Computed values

ZrO2, (100) film, about 9 Å thick, with Hf for the outermost Zr
functional: DFT-PBEsol
mean NN distance: 2.046 Å
separation of the outermost nuclei along the surface normal: 7.287 Å
distance from a substituted site to the nearest host atom in the film: 1.995 Å